{"compound": "Rb3K3TeS2Se3", "space_group": "R3", "method": "DFT-PBEsol", "average electron effective mass [m0]": 0.35}
{"compound": "Zn8S6TeSe", "space_group": "Pm", "method": "DFT-r2SCAN", "average electron effective mass [m0]": 0.18}
{"compound": "wolframite-type MgMoO4", "space_group": "P2/c", "method": "BLYP", "average electron effective mass [m0]": 1.73}
{"compound": "Ag2SiTe3", "space_group": "P21/c", "method": "DFT-PBEsol", "average electron effective mass [m0]": 0.49}
{"compound": "AuCa2N", "space_group": "R3m", "method": "DFT-PBEsol", "average electron effective mass [m0]": 0.14}
{"compound": "Cu2ZnSiS2Te2", "space_group": "C2", "method": "SCAN+rVV10", "average electron effective mass [m0]": 0.16}
{"compound": "Rb3KSeTe", "space_group": "R3m", "method": "DFT (LDA)", "average electron effective mass [m0]": 0.28}
{"compound": "LiYAuIn", "space_group": "F-43m", "method": "DFT-HSE06", "remark": "doubtful: the gap is so narrow that the bands may be inverted", "average electron effective mass [m0]": 0.42}
{"compound": "AuSr2LiO4", "space_group": "P4/mmm", "method": "DFT-r2SCAN", "average electron effective mass [m0]": 1.01}
{"compound": "AlNaTe2", "space_group": "C2", "method": "mTASK", "average electron effective mass [m0]": 1.09}
{"compound": "HgMg7O8", "space_group": "Pmmm", "method": "DFT-PBEsol", "average electron effective mass [m0]": 0.34}
{"compound": "ZnMgBa6O8", "space_group": "R32", "method": "DFT-PBEsol", "average electron effective mass [m0]": 0.55}
{"compound": "Cd2Be2STe3", "space_group": "Pmm2", "method": "HISS", "average electron effective mass [m0]": 0.25}
{"compound": "GaLuRb2Cl6", "space_group": "R-3", "method": "DFT-HSE06", "average electron effective mass [m0]": 0.80}
{"compound": "NbAu3Se3Te", "space_group": "R3m", "method": "DFT-PBEsol", "average electron effective mass [m0]": 0.23}
{"compound": "Ag2CaSrP2", "space_group": "P-3m1", "method": "DFT-r2SCAN", "remark": "doubtful", "average electron effective mass [m0]": 0.98}
{"compound": "GaAlK2Te4", "space_group": "I-42m", "method": "r²SCAN+D3(BJ)-ATM", "average electron effective mass [m0]": 0.33}
{"compound": "Rb4Fr2I5Br", "space_group": "C2/m", "method": "DFT-r2SCAN", "average electron effective mass [m0]": 0.35}
{"compound": "SnSi5C6", "space_group": "C222", "method": "HLE16", "average electron effective mass [m0]": 0.35}
{"compound": "CdCaOSe", "space_group": "P63mc", "method": "DFT-HSE06", "average electron effective mass [m0]": 0.23}
{"compound": "RbGaTe2", "space_group": "I4/mcm", "method": "BEEF-vdW", "average electron effective mass [m0]": 0.34}
{"compound": "Y4Se3STe2", "space_group": "C2", "method": "DFT-PBEsol", "remark": "doubtful", "average electron effective mass [m0]": 0.36}
{"compound": "Cd4MgTe5", "space_group": "I-4", "method": "DFT-r2SCAN", "average electron effective mass [m0]": 0.12}
{"compound": "Pb4At5I3", "space_group": "Cm", "method": "rVV10", "average electron effective mass [m0]": 0.23}